First-principles data

1. VNi2 (Cmcm, orthorhombic): DFT-r2SCAN (remark: without LO-TO splitting) top optical phonon 287 cm-1
2. Au3Ge (Pm-3m, cubic): DFT-HSE06 Poisson's ratio (Hill average) 0.464, longitudinal speed of sound in a polycrystal 2.909 km/s, transverse speed of sound in a polycrystal 0.759 km/s, elastic Debye temperature 98.74 K